Simulation summary

SevenNet-0 (machine-learned potential) gives HfNb4Mo (Amm2, orthorhombic) a bulk modulus B of 174 GPa.

GGA-PBEsol predicts that Pd2PtAl (P4/mmm, tetragonal) has a bulk modulus B of 209 GPa.

GGA-PBEsol predicts that Mo2Cu3Ni (P-6m2, hexagonal) has a bulk modulus B of 206 GPa.

LDA predicts that NbRhPb (F-43m, cubic) has a bulk modulus B of 169 GPa.

PET-MAD-S 1.6 (machine-learned potential) gives InB2P2Sb (P3m1, trigonal) a bulk modulus B of 91 GPa.

PET-MAD-S 1.6 (machine-learned potential) gives Zn2MgAl2 (I4/mmm, tetragonal) a bulk modulus B of 72 GPa.

HSE06 gives Sc2Se2Te (Immm, orthorhombic) a bulk modulus B of 46 GPa.

GGA-PBEsol predicts that HfPb2GeO8 (Pmmm, orthorhombic) has a bulk modulus B of 171 GPa.